Simulation summary

* Ag3Bi3TiSe8 [R-3m]: r²SCAN+rVV10 shifted to the HSE06 gap calculated onset above band gap 0.10 eV, onset of direct absorption at 10 per μm 1.17 eV, direct absorption at 589 nm 23 per μm, efficiency of an ideal solar cell 0.5 μm thick by direct absorption 27.5 %
* MgZrCuZn [F4̄3m]: DFT-r2SCAN wavelength (dip in reflectance) 520 nm, reflectance (dip in reflectance) 47 %
* Bi₄Sb₂S₉ [C2/c]: r²SCAN+rVV10 shear modulus 8.5 GPa, Young's modulus 23.0 GPa, Poisson ratio 0.35, density 5.46 g/cm³, hydrostatic bulk modulus 25.3 GPa, universal anisotropy index 3.4
* Na₃NiO₃ [P1̄]: r²SCAN+U mean electron mass 48.00 m_e
* Zn₃Fe₈GaO₁₆ [Pm]: r²SCAN+U bulk over shear modulus 2.51, longitudinal sound speed 7.28 km/s, transverse sound speed 3.71 km/s, mean sound speed 4.16 km/s, Debye temperature 562 K, minimum lattice thermal conductivity 1.7 W/(m K)
* Bi₃V₁₆O₃₂ [P1]: r²SCAN+U shifted to the HSE06 gap refractive index at long wavelengths 3.11, electronic permittivity 9.69, refractive index at 589 nm 2.46, birefringence at long wavelengths 0.357, birefringence at 589 nm 0.486, onset of direct absorption at 1 per μm 1.00 eV
* ScZrC [C2/m]: DFT-r2SCAN quadrupole coupling size (Zr) 6.56 MHz, highest NQR line (Zr) 1.77 MHz
* MgPd₈Sb₂ [Immm]: DFT-r2SCAN unscreened plasma energy of free electrons 4.48 eV, least unscreened plasma energy over polarisations 3.96 eV, plasmonic quality −ε1/ε2 at 633 nm 0.40, sunlight absorbed by an opaque piece 36 %, daylight through a 10 nm film 26 %, width of hyperbolic range 0.00 eV
* La₃Cu₂Ga₄ [C2/m]: DFT-r2SCAN density 6.71 g/cm³
* RbBiHgF₆ [P312]: DFT-r2SCAN electrons per atom (filled shells, Hg 5d) 9.9, band centre from the valence band top (filled shells, Hg 5d) -4.10 eV, electrons per atom (filled shells, F 2p) 5.7, band centre from the valence band top (filled shells, F 2p) -2.58 eV
* CuAg₁₂In₃ [P4/mmm]: DFT-r2SCAN permittivity at 633 nm (ε1) -19, permittivity at 633 nm (ε2) 5.9
* C₂₆H₂₄Cl₂CoN₈O₁₀S₂ [P1̄]: r²SCAN+rVV10 volume 10 Å³/atom